formula; space group; system; functional; N(E) within ~0.2 eV of E_F [states/eV per atom]
IrIn2; I4/mcm; (101) surface, 10.7 Å film; r2SCAN; 0.352
Ca2 Cu2 Ga1; #71; -; LDA; 0.496